Within r2SCAN, the Sr₂PdO₃ (001) surface (space group #71) is found to have a surface energy of 0.73 J/m2.

the Ta₂O₅ (112̄1) surface (space group #191) was studied in r2SCAN (remark: may be polar), where its surface energy equals 2.23 J/m2.